Q: What does PBEsol+SOC give for MnIr₂Al₄ intermetallic (space group R-3m)?
A: The D(E) averaged from about 0.2 eV below to about 0.2 eV above EF is 0.332 states/eV per atom, the largest single-site spin moment (m_max) is 3.081 μB and the highest atom-resolved orbital moment mL in absolute value is 0.051 μB.

Task: estimate the PBEsol result for the (110) surface of TaMo10 (space group C2/m) (12.4 Å film).
Answer: D(E) averaged from about 0.2 eV below to about 0.2 eV above EF 0.758 states/eV per atom

Q: What does r2SCAN give for the (100) surface of Au8In (space group C2/m) (17.2 Å film)?
A: The D(E) averaged from about 0.2 eV below to about 0.2 eV above EF is 0.294 states/eV per atom.

Task: estimate the AM05 result for the (100) surface plane of Rh₂Pt intermetallic (space group Pnma) (8.1 Å thick).
Answer: D(E) averaged from about 0.2 eV below to about 0.2 eV above EF 1.992 states/eV per atom

Q: What does HSE12s give for the (100) surface plane of strontium calcium niobium oxide SrCaNb₂O₆ (space group I-42m) (8.4 Å thick)?
A: The D(E) averaged from about 0.2 eV below to about 0.2 eV above EF is 0.338 states/eV per atom.

Q: What does r2SCAN give for the (001) surface plane of copper platinum antimonide CuPtSb (space group Cmce) (9.7 Å thick)?
A: The D(E) averaged from about 0.2 eV below to about 0.2 eV above EF is 0.468 states/eV per atom.

Task: estimate the PBEsol result for the (100) surface plane of NbPt₂Pd₆ intermetallic (space group C2/m) (11.1 Å thick).
Answer: D(E) averaged from about 0.2 eV below to about 0.2 eV above EF 0.921 states/eV per atom

Q: What does HSE06 give for Ca₃ZnAl₃Sn₂ intermetallic (space group P-62m)?
A: The D(E) averaged from about 0.2 eV below to about 0.2 eV above EF is 0.304 states/eV per atom.

Task: estimate the PBEsol result for the (101) surface plane of PtPd₂Al intermetallic (space group I4/mcm) (11.1 Å thick).
Answer: D(E) averaged from about 0.2 eV below to about 0.2 eV above EF 0.625 states/eV per atom

Q: What does PBEsol give for the (100) surface plane of La₂PtGa intermetallic (space group P2₁/m) (5.7 Å thick)?
A: The D(E) averaged from about 0.2 eV below to about 0.2 eV above EF is 1.079 states/eV per atom.

Q: What does r2SCAN give for the (110) surface of MnFe2CoNi2 (space group P4/mmm) (5.2 Å film)?
A: The D(E) averaged from about 0.2 eV below to about 0.2 eV above EF is 0.768 states/eV per atom, the near-EF spin polarization is -63.53 % and the largest single-site spin moment (m_max) is 4.058 μB.

Task: estimate the BLYP result for TaIr₈ intermetallic (space group I4/mmm).
Answer: D(E) averaged from about 0.2 eV below to about 0.2 eV above EF 0.910 states/eV per atom